First-principles data

formula	space group	system	method	result
BV2	P-3m1	-	r2SCAN-L	atomic volume 11.4 A^3/atom
Ba₂HgAsSb	P1̄, No. 2	neutral Ba vacancy (3-fold site), 30-atom cell, from the pure elements	r2SCAN+D3(BJ)	energy of formation 5.01 eV